Simulation summary

Calculations on the reaction SiH3CH3(g) → SiH2CH3* + H* (dissociative adsorption) at the two atoms of one dimer (bare Si and bare Si) on Si(001)-(2×1):H surface, apart from the reacting sites (2.36 nm² slab cell) with transition-state theory on HSE06-D3(BJ)//r2SCAN+rVV10 with a ωB97M-V cluster correction (remark: r2SCAN+rVV10 missed its lab check on barriers) yield a log rate (base 10, s⁻¹ per free site) with the gas at 1 Torr as the initial state, at 400 °C of 2.5, a log rate (base 10, s⁻¹ per free site) with the gas at 1 Torr as the initial state, at 600 °C of 2.3, a log rate (base 10, s⁻¹ per free site) with the gas at 1 Torr as the initial state, at 800 °C of 2.3, a log rate (base 10, s⁻¹ per free site) with the gas at 1 Torr as the initial state, at 1000 °C of 2.2, a base-10 logarithm of the rate constant (s⁻¹) at 400 °C, with the adsorbed state as the initial state of 9.5 and a base-10 logarithm of the rate constant (s⁻¹) at 600 °C, with the adsorbed state as the initial state of 10.0.